Calculated properties

[HSE06] Ta2Se, neutral Va_{Ta} (14-fold site) in a sheet, calculated in a cell of 54 atoms (remark: doubtful): E_vac − EF = 3.7 eV
[PBEsol] In2GaAl3As6 in P1, Si_{Al} (site 2 of 3), 1 out of 12 (remark: doubtful): ΔE_sub = 1.4 eV
[PBEsol] Ca2Cu3AlGe4 in P-4m2, neutral O_{i}, 30-atom supercell, referenced to the pure elements: energy of formation = -2.2 eV
[r2SCAN] tin monocarbide in R-3m: DOS near EF (about ±0.4 eV) = 0.094 states/eV per atom
[HSE12] beta-Ti3Au, Pb_{Ti}, 1 out of 24: DOS near EF (about ±0.4 eV) = 0.567 states/eV per atom
[r2SCAN] BaCaSi(100) slab in Pnma, 16.9 Å thick layer: ionization energy = 3.7 eV
[EAM (force field)] TiW6(11-20) slab in R-3, 5.9 Å thick layer: surface energy per unit area = 3.1 J/m^2
[r2SCAN] InAl3B2As6 in P1, Ge substituting for B (site 1 of 2), 1 in 4: unit cell dimension a = 3.951 angstrom, unit cell dimension b = 6.833 angstrom, cell parameter along the c axis = 10.39 angstrom, average distance from the dopant site to its 4 nearest neighbors = 2.585 angstrom, volume change per atom = 4.239 %
[PBEsol] SrZn3 in R-3m: average volume per atom = 22 Å^3/atom
[PET-OMat-S (machine-learned potential)] LaPt2SnP in P4/nmm: average volume per atom = 21 Å^3/atom
[LDA] HfTeH2(11-20) slab in R3m, 8.9 Å thick layer: conduction band minimum below the vacuum level = 4.2 eV
[LDA] ZrTiCu2Si4 in P4mm, neutral Si_{i}, 32-atom supercell, referenced to the pure elements (remark: doubtful: it includes the strain energy of another functional's geometry): energy of formation = 0.6 eV
[r2SCAN] ZrIn2Al in I4/mmm: DOS near EF (about ±0.2 eV) = 0.319 states/eV per atom, average Fermi velocity = 6.846 10⁵ m/s
[r2SCAN] Hf8Sn in I4/mmm, (100) surface, 14.2 Å film (remark: doubtful: it includes the strain energy of another functional's geometry): surface energy per unit area = 2.2 J/m^2
[r2SCAN] La2AlSi in Pmc2_1: unit cell dimension a = 4.162 angstrom, unit cell dimension b = 6.147 angstrom, cell parameter along the c axis = 8.626 angstrom, theoretical density = 5.009 g/cm^3, average nearest-neighbour interatomic distance = 2.906 angstrom, minimum nearest-neighbour distance = 2.580 angstrom
[HSE06] Ti4Nb3 in P21/m, neutral Ti vacancy (site 2 of 4), 28-atom cell, Nb-rich (remark: doubtful: it includes the strain energy of another functional's geometry): energy of formation = 1.4 eV
[PBEsol] Sr3Al2Sn4(010) slab in C2/m, 9.1 Å thick layer: surface energy per unit area = 0.8 J/m^2
[PBEsol] Y6SiTe3Se2 in C2/m: average volume per atom = 26 Å^3/atom
[r2SCAN+rVV10] scandium orthoaluminate perovskite, Sn_{Sc}, 1 out of 8: net spin magnetization integrated over the cell = 1 μ_B, maximum local spin moment = 0.223 μ_B
[rigid-ion Morse (force field)] Li2BaGeO4(100) slab in I-42m, 13.4 Å thick layer: surface energy per unit area = 0.9 J/m^2
[HISS] Sr3Mg2Al4(110) slab in C2/m, 8.8 Å thick layer: E_vac − EF = 3.0 eV
[HSE12s] Sc2PbZrO6 in R3, neutral Va_{O} (site 2 of 2), calculated in a cell of 30 atoms: computed maximum gap around the Fermi energy = 2.251 eV, computed gap between the highest occupied and lowest unoccupied levels = 1.355 eV
[BLYP] ordered AlAs0.4Sb0.6 in Cm, neutral Va_{Al} (site 2 of 5), 70-atom supercell, referenced to the pure elements (remark: doubtful: it includes the strain energy of another functional's geometry): energy of formation = 3.2 eV
[LDA] Mg3ZnAl(100) slab in C2/m, 10.4 Å thick layer (remark: doubtful: it includes the strain energy of another functional's geometry): surface energy per unit area = 0.7 J/m^2